1. am-InGaZnO4, O atom (bonded to 1 In, 1 Ga and 1 Zn; to 1 In, 1 Ga and 2 Zn without the defect; 3.82 Å from the defect) at interstitial H (charge +1; as a hydroxyl; nearest metals Zn at 2.3 Å, Zn at 2.5 Å, In at 2.5 Å, In at 2.6 Å and In at 2.8 Å): HSE06 on r2SCAN geometries (remark: such values missed their lab check; a learned potential made the glass) quadrupole coupling C_Q of ¹⁷O 4.82 MHz